First-principles data

Task: estimate the self-consistent phonons (a learned potential corrected by r2SCAN+rVV10, on DFT's structure as the potential relaxed it when warm) result for RbSnSb [#186].
Answer: volume at 300 K by SCPH in a potential corrected to r2SCAN 38.79 Å³ per atom and anharmonicity σ at 300 K by SCPH as relaxed by a learned potential corrected to r2SCAN+rVV10 0.21